Simulation summary

amorphous oxide of In and Zn in the atomic ratio 5:1, O atom (neighbours Zn at 2.00 Å (which has 4 O), In at 2.06 Å (4 O), In at 2.18 Å (6 O), In at 2.33 Å (6 O); 3.22 Å from the defect) at an O vacancy (charge 0; the missing O was bonded to 3 In and 1 Zn; nearest metals In at 1.8 Å, Zn at 2.4 Å, In at 2.6 Å, In at 2.7 Å and In at 3.0 Å)
functional: LAK with a full core hole on r2SCAN geometries
remark: such values missed their lab check; a learned potential made the glass; it may ionize in a larger cell
O K-edge absorption onset shift relative to the same atom without the defect: -0.23 eV
O K-edge absorption centroid shift relative to the same atom without the defect: 0.42 eV

a-InGaZnO4 (low density, 5.24 g/cc), O atom (of a hydroxyl; neighbours Ga at 1.96 Å (which has 4 O), Zn at 2.04 Å (5 O), In at 2.52 Å (6 O); H at 0.984 Å; 0.98 Å from the defect) at interstitial H (charge +1; as a hydroxyl; nearest metals Ga at 2.4 Å, Zn at 2.5 Å, In at 2.9 Å, Zn at 2.9 Å and Zn at 3.0 Å)
functional: r2SCAN with a full core hole
remark: such values missed their lab check; a learned potential made the glass; includes a lasting rearrangement of the glass
O K-edge absorption onset shift relative to the same atom without the defect: 1.73 eV
O K-edge absorption centroid shift relative to the same atom without the defect: 0.76 eV

amorphous oxide of In and Ga in the atomic ratio 2:1, O atom (neighbours Ga at 2.03 Å (which has 5 O), In at 2.08 Å (4 O), In at 2.14 Å (6 O); 2.39 Å from the defect) at an O vacancy (charge +2; the missing O was bonded to 4 In; nearest metals In at 2.2 Å, In at 2.4 Å, In at 2.6 Å, In at 2.7 Å and In at 3.5 Å)
functional: r2SCAN with half a core hole
remark: such values missed their lab check; a learned potential made the glass
O K-edge absorption onset shift relative to the same atom without the defect: -0.48 eV
O K-edge absorption centroid shift relative to the same atom without the defect: -0.50 eV

amorphous multicomponent oxide with In, Ga and Zn cations in a mole ratio of 2:3:1, O atom (of a hydroxyl; neighbours Ga at 1.88 Å (which has 4 O), In at 2.15 Å (6 O); H at 0.975 Å; 0.98 Å from the defect) at interstitial H (charge +1; as a hydroxyl; nearest metals Ga at 2.4 Å, Ga at 2.6 Å, In at 2.7 Å, Ga at 2.8 Å and Ga at 3.0 Å)
functional: LAK with a full core hole on r2SCAN geometries
remark: such values missed their lab check; a learned potential made the glass
O K-edge absorption onset shift relative to the same atom without the defect: 2.00 eV
O K-edge absorption centroid shift relative to the same atom without the defect: 0.86 eV

amorphous oxide of In and Ga in the atomic ratio 1:2, O atom (of a hydroxyl; neighbours Ga at 2.09 Å (which has 5 O), In at 2.23 Å (5 O), In at 2.35 Å (6 O); H at 1.007 Å; 1.01 Å from the defect) at interstitial H (charge +1; as a hydroxyl; nearest metals Ga at 2.3 Å, In at 2.4 Å, In at 2.6 Å, Ga at 2.7 Å and In at 2.9 Å)
functional: r2SCAN with a full core hole
remark: such values missed their lab check; a learned potential made the glass
O K-edge absorption onset shift relative to the same atom without the defect: 1.71 eV
O K-edge absorption centroid shift relative to the same atom without the defect: 1.25 eV

amorphous oxide of In and Zn in the atomic ratio 2:1, O atom (neighbours In at 2.15 Å (which has 6 O), In at 2.17 Å (5 O), In at 2.28 Å (6 O), In at 2.37 Å (5 O); 2.5 Å from the defect) at an O vacancy (charge +2; the missing O was bonded to 3 In; nearest metals In at 2.3 Å, In at 2.7 Å, In at 2.8 Å, Zn at 2.9 Å and Zn at 3.0 Å)
functional: LAK with a full core hole on r2SCAN geometries
remark: such values missed their lab check; a learned potential made the glass; includes a lasting rearrangement of the glass
O K-edge absorption onset shift relative to the same atom without the defect: -0.67 eV
O K-edge absorption centroid shift relative to the same atom without the defect: -0.39 eV

amorphous Ga-Zn oxide (Ga:Zn = 1:1), O atom (neighbours Ga at 1.85 Å (which has 4 O), Ga at 1.89 Å (4 O), Ga at 1.98 Å (3 O); 3.07 Å from the defect) at an O vacancy (charge 0; the missing O was bonded to 1 Ga and 3 Zn; nearest metals Zn at 1.6 Å, Ga at 1.6 Å, Zn at 1.8 Å, Ga at 3.0 Å and Zn at 3.0 Å)
functional: r2SCAN with half a core hole
remark: such values missed their lab check; a learned potential made the glass
O K-edge absorption onset shift relative to the same atom without the defect: -0.48 eV
O K-edge absorption centroid shift relative to the same atom without the defect: -0.08 eV

amorphous In-Ga-Zn oxide (In:Ga:Zn = 2:1:3), O atom (neighbours Zn at 1.86 Å (which has 3 O), In at 2.15 Å (6 O), In at 2.17 Å (6 O), In at 2.31 Å (5 O); 2.54 Å from the defect) at an O vacancy (charge 0; the missing O was bonded to 2 In, 1 Ga and 1 Zn; nearest metals Ga at 1.7 Å, In at 2.1 Å, In at 2.4 Å, Zn at 2.7 Å and Zn at 2.9 Å)
functional: r2SCAN with half a core hole
remark: such values missed their lab check; a learned potential made the glass; it may ionize in a larger cell
O K-edge absorption onset shift relative to the same atom without the defect: -0.23 eV
O K-edge absorption centroid shift relative to the same atom without the defect: -0.32 eV